DFT results

HfTiPt2Se8, Nb substituting for Pt (site 1 of 2) in a sheet, 1 in 4 by PBEsol → ionization potential 5.0 eV
Ba2SeTe (space group R-3m), (11-20) surface, 19.0 Å film by HSE06 → theoretical band gap 2.2 eV
CrMnRu2 (space group C2/m) by r2SCAN → theoretical band gap 0.0 eV
In4AlP2Sb3 (space group C2), (100) surface, 19.5 Å film by r2SCAN → theoretical smallest direct gap 1.151 eV